Within B2GP-PLYP-D3(BJ)//ωB97X-D3(BJ), the removal of C2H4 from gaseous GaF3(C2H4) to leave GaF3 (remark: not checked against measurements) is found to have a BDE(0 K) of 0.71 eV.
A Si atom (bonded to C and 3 Cl) of intact adsorbed Si(nPr)Cl3 on pristine ruthenium (0001) substrate (at a coverage of 0.99/nm²) was studied in r2SCAN on r2SCAN+rVV10 geometries (remark: at best metastable, as a reacted form is lower), where its ground-state q_Bader(Si) equals 2.80 e, its Bader charge on Si in the core-hole state, including the charge of the hole equals 1.81 e and its screening electrons gained by the adsorbate with the core hole (Bader count, which overstates charge transfer) equals 0.74.